ωB97X-D3(BJ) gives the bimolecular gas-phase exchange IrF$_6$ + SiH$_2$I$_2$ → IrF$_5$I + SiH$_2$FI a ΔS$_r$(T = 298 K, P = 1 bar) of 35.5 J/(mol K) and a zero-point energy correction to the reaction enthalpy of -2.1 kJ/mol.
ωB97X-D3(BJ) predicts that the gas-phase oxidative addition Ru(CO)4 + CH4 → RuH(CH3)(CO)4 has a ΔS$_r$(T = 298 K, P = 1 bar) of -140.7 J/(mol K) and a zero-point energy correction to the reaction enthalpy of 3.5 kJ/mol.
ωB97X-D3(BJ) gives the gas-phase protolysis WOF4 + HCOOH → WO(HCOO)F3 + HF a ΔS$_r$(T = 298 K, P = 1 bar) of -24.3 J/(mol K) and a zero-point energy correction to the reaction enthalpy of -6.4 kJ/mol.
ωB97X-D3(BJ) gives the gas-phase reaction Hf(MeCp)2(CH3)2 + HOSiH2OSiH2OH → Hf(OSiH2OSiH2OH)(MeCp)2(CH3) + CH4 (second reactant: a molecular model of a pair of neighbouring silanols; surface modeled: silica) a ΔS$_r$(T = 298 K, P = 1 bar) of -58.4 J/(mol K) and a zero-point energy correction to the reaction enthalpy of 2.4 kJ/mol.
ωB97X-D3(BJ) gives the reaction Ti(N(CH$_3$)$_2$)4(g) + Si$_2$H$_6$(g) → Ti(N(CH$_3$)$_2$)3(SiH$_3$)(g) + SiH$_3$N(CH$_3$)$_2$(g) a ΔS$_r$(T = 298 K, P = 1 bar) of 14.8 J/(mol K) and a zero-point energy correction to the reaction enthalpy of 5.1 kJ/mol.
ωB97X-D3(BJ) predicts that the gas-phase oxidative addition Rh(MeCp) + H2O → RhH(MeCp)(OH) has a ΔS$_r$(T = 298 K, P = 1 bar) of -161.9 J/(mol K) and a zero-point energy correction to the reaction enthalpy of 5.8 kJ/mol.
ωB97X-D3(BJ) predicts that the gas-phase ligand exchange TaCl5 + SiH(CH3)3 → TaHCl4 + SiCl(CH3)3 has a ΔS$_r$(T = 298 K, P = 1 bar) of 13.6 J/(mol K) and a zero-point energy correction to the reaction enthalpy of -0.1 kJ/mol.
ωB97X-D3(BJ) predicts that the gas-phase oxygen transfer MoOCl4 + CO → MoCl4 + CO2 has a ΔS$_r$(T = 298 K, P = 1 bar) of 9.3 J/(mol K) and a zero-point energy correction to the reaction enthalpy of 6.7 kJ/mol.